Calculated properties

compound	symmetry	case	functional	d_max from Gd to its first coordination shell [Å]	ΔV/V0 [%]
Gd-Mn-Fe compound Gd2MnFe2	Immm, #71	under 2.5 GPa pressure	GGA-PBEsol	3.268	-2.205